DFT results

Crystal & System & Method & Remark & Energy relative to the monoclinic film [meV per formula unit] \\
\hline
antipolar orthorhombic (Pbca) ZrO2 with Mg on 6.25% of the cation sites and compensating vacancies on 3.12% of the O sites & clamped to the polar phase's (111) plane at +2% biaxial strain, in its own lowest orientation, one quasi-random Zr30Mg2O62 cell & DFT-r2SCAN & not checked against measurements & 16.7 \\